First-principles data

Calculations on RbCaSb (No. 129) with optPBE-vdW yield a formation energy of -0.9 eV atom⁻¹.

With vdW-DF, we obtain for B2ClBr5 (Pm) a formation energy of -0.9 eV atom⁻¹.